Computed values

| crystal | symmetry | theory | shear elastic modulus [GPa] | Young's modulus [GPa] |
|---|---|---|---|---|
| Ga2Eu | P6_3/mmc | r²SCAN | 40 | 97 |
| Zr3PbO8 | P1 | r²SCAN | 83 | 207 |
| Os2TaHo | Fm-3m | GGA-PBE | 92 | 240 |
| MoNiSi | Cmcm | r²SCAN | 148.8 | 376 |